r2SCAN+rVV10 run on polar o-phase of HfO2 (Pca2₁), coherent (nucleation-free) switching through Pbcm, oxygen shifting across the cation planes, (011) film, 0% biaxial strain finished: transition-state cell volume normalised by the number of cation sites = 32.28 Å³, theoretical band gap Eg (at the transition state) = 4.95 eV
r2SCAN+rVV10 run on wurtzite GaN doped with 4.17% B on the cation sites, (0001) epitaxial film, -1% biaxial strain, alloy modeled by one Ga46B2N48 SQS finished: cell volume per cation = 21.73 Å³, lattice constant ratio (c/a) = 1.654, u_avg (wurtzite internal parameter) = 0.3741, mean biaxial stress (tension positive) = -4.8 GPa